| Compound | Symmetry | System | Method | Remark | Highest stable charge state q_max [e] | q_min (most negative stable charge) [e] |
|---|---|---|---|---|---|---|
| 4H-silicon carbide | P6₃mc, #186 | arsenic–oxygen complex (As_Si–O_C) | HSE06 | shallow levels aren't counted | 3 | 1 |
| monoclinic hafnium oxide | - | aluminum–niobium complex (Al_Hf–Nb_Hf) | HSE06 | shallow levels aren't counted | 1 | -2 |